Computed values

According to r2SCAN, BaAl2Ge2 (I4/mmm) has an interband part of Im ε(ω) at a photon energy of 3 eV of 30 and an interband part of Im ε(ω) at a photon energy of 5 eV of 8.8. According to r2SCAN, Cu<sub>11</sub>YZn (C2/m) has an intraband plasma frequency of 5.26 eV, an rms band velocity at the Fermi level of 6.40 ×10⁵ m/s, a ρλ of 12.1 ×10⁻¹⁶ Ω m², a min. plasma freq. of 4.31 eV, an ω<sub>p</sub>,max of 5.71 eV and a product of resistivity and electron mean free path along the most favourable axis of 10.5 ×10⁻¹⁶ Ω m². At the r2SCAN level, Zr3TaN2 (Cmcm) shows a main component V<sub>zz</sub> of the EFG tensor at Ta of 20.4 ×10²¹ V/m², a Ta quadrupolar asymmetry parameter η<sub>Q</sub> of 0.79, an unsigned quadrupole coupling constant (QCC) of Ta of 1562 MHz and a highest Ta NQR frequency of 312 MHz. According to r2SCAN, AuNb<sub>2</sub>Pd (P4/mmm) has a resistivity–mean free path product along the worst axis of 12.0 ×10⁻¹⁶ Ω m². According to r2SCAN+rVV10, LaSb<sub>2</sub>Sn (P4/nmm) has a dip position in the reflection spectrum of 520 nm and a minimum reflectance of the dip of 55 %. At the r2SCAN level, Ga<sub>4</sub>InRhY (P4/mmm) shows an intraband plasma frequency of 4.95 eV, an rms band velocity at the Fermi level of 8.40 ×10⁵ m/s, a ρλ of 17.6 ×10⁻¹⁶ Ω m², a min. plasma freq. of 4.13 eV, an ω<sub>p</sub>,max of 5.31 eV and a product of resistivity and electron mean free path along the most favourable axis of 15.2 ×10⁻¹⁶ Ω m². At the r2SCAN shifted to the HSE06 gap + spin-orbit coupling level, KTl2YBr6 (R3) shows a direct absorption onset at α = 1 μm⁻¹ of 4.52 eV, a computed offset of the absorption onset above the band gap of 0.05 eV, a direct absorption onset at α = 10 μm⁻¹ of 4.59 eV, a direct optical absorption coefficient α at λ = 589 nm of 0.00 per μm and an ideal PCE at 0.5 μm absorber thickness (direct transitions only) of 0.0 %. According to r2SCAN, Co<sub>3</sub>Hf<sub>2</sub>Si<sub>4</sub> (Cmce) has a main component V<sub>zz</sub> of the EFG tensor at Hf of -16.7 ×10²¹ V/m², a Hf quadrupolar asymmetry parameter η<sub>Q</sub> of 0.93, an unsigned quadrupole coupling constant (QCC) of Hf of 1362 MHz and a highest Hf NQR frequency of 265 MHz. At the r2SCAN+rVV10 shifted to the HSE06 gap level, C10H20O6 (P21) shows a direct absorption onset at α = 1 μm⁻¹ of 7.47 eV, a computed offset of the absorption onset above the band gap of 0.29 eV, a direct absorption onset at α = 10 μm⁻¹ of 8.63 eV, a direct optical absorption coefficient α at λ = 589 nm of 0.00 per μm and an ideal PCE at 0.5 μm absorber thickness (direct transitions only) of 0.0 %. At the r2SCAN+U level, double perovskite Ca<sub>2</sub>NiO<sub>6</sub>Os shows an average net Bader charge per Ca atom of 1.61 e, an average net Bader charge per Ni atom of 1.36 e, an average net Bader charge per Os atom of 2.51 e and an average net Bader charge per O atom of -1.18 e. At the r2SCAN level, Au<sub>3</sub>GaSb (P2<sub>1</sub>/m) shows an E<sub>form</sub> of -0.03 eV/atom. According to r2SCAN, Cu<sub>7</sub>Pt<sub>4</sub> (P-1) has an average net Bader charge per Pt atom of -0.48 e and an average net Bader charge per Cu atom of 0.28 e.